Simulation summary

Task: estimate the r2SCAN shifted to the HSE06 gap result for RaHfF6 (space group R-3m).
Answer: ordinary-ray index of refraction at a wavelength of 589 nm 1.53 and refractive index nc at 589 nm 1.56

Q: What does r2SCAN+rVV10 give for Sn3BiS6 (space group P2_1/m, #11)?
A: The ⟨V_Bader⟩(Bi) is 21.9 Å^3, the ⟨V_Bader⟩(Sn) is 19.2 Å^3 and the ⟨V_Bader⟩(S) is 27.5 Å^3.

Q: What does r2SCAN+rVV10 give for BiLaTl2Se4 (space group P2/m, #10)?
A: The energy separation between the two highest valence bands is 1.00 eV.

Task: estimate the r²SCAN result for TaVRh2 (space group P4/mmm).
Answer: magnetization M 0.00 Bohr magnetons per atom

Task: estimate the r²SCAN result for Ca2N (dicalcium nitride) (space group Fd-3m, #227).
Answer: color coordinate L* 53, CIE a* -14, b* coordinate in CIELAB colour space 1 and C* (CIELAB color) 14

Q: What does r2SCAN+rVV10 give for Cs3TlO3 (space group C2/m)?
A: The calculated Eg^dir (with SOC) is 2.15 eV.

Q: What does r2SCAN+rVV10 give for C12H14HgN6S2 (space group P-1, #2)?
A: The calculated Eg^dir (with SOC) is 2.47 eV.

Task: estimate the r²SCAN result for CuPd14Rh (space group Amm2, #38).
Answer: ΔEf 0.02 eV per atom